Simulation summary

Fe2MnCoB4 (space group Pm), 2 + 2 superlattice | TPSS | net magnetization: 0.5 μB/atom
WMoP₂Sb₂ (space group #8) | MACE-MPA-0 (machine-learned potential) | Debye temperature (elastic): 316.8 K